DFT results

[HSE06 on r²SCAN geometries] low-density amorphous structure of InGaZnO4 at 5.24 grams per cubic centimetre, In atom (bonded to 5 O at 2.02 to 2.36 Å), non-defective cell, melt-quench realization 4 (remark: such values missed their lab check, which had only other elements; a learned potential made the glass): C_Q(¹¹⁵In) = 155 MHz